First-principles data

K4SmHo3Se8 in R-3m, no. 166 was studied in r²SCAN+rVV10, where its volume equals 28 Å³ per atom.
Within r2SCAN, Dy4Ni10Ga21 in C2/m, no. 12 is found to have a volume of 15 Å³ per atom.
LiSrBiS3 in P21/m, no. 11 was studied in r2SCAN, where its volume equals 24 Å³ per atom.
Na3AmTa4O12 in Amm2, no. 38 was studied in r2SCAN, where its volume equals 12 Å³ per atom.
Sc3AgZn8 in P3m1, no. 156 was studied in r2SCAN, where its volume equals 16 Å³ per atom.
AgSn2Sb3 in Cc, no. 9 was studied in r²SCAN+rVV10, where its volume equals 34 Å³ per atom.
K3PmSb2Te6 in C2/m, no. 12 was studied in r²SCAN+rVV10, where its volume equals 36 Å³ per atom.
ZrRhSn in P-62c was studied in r2SCAN, where its volume equals 19 Å³ per atom.